Computed values

* Cd3HgAs8 (space group C222, #21): WC (remark: doubtful: it includes the strain energy of another functional's geometry) alloy formation enthalpy from the I4122 parent compounds CdAs2 and HgAs2 3.206 meV per atom